Calculated properties

r2SCAN+rVV10 predicts that a (110)-oriented surface of V2WFe (Fm-3m, No. 225) (4.2 Å thick film) has a mean density of states in a window of roughly ±0.2 eV centred on E_F of 1.187 states/eV per atom.
vdW-DF-cx predicts that the Cl_I defect in a sheet of Au2BrI (substituted fraction x = 1/9) (remark: doubtful) has an electron affinity (EA) of 3.09 eV.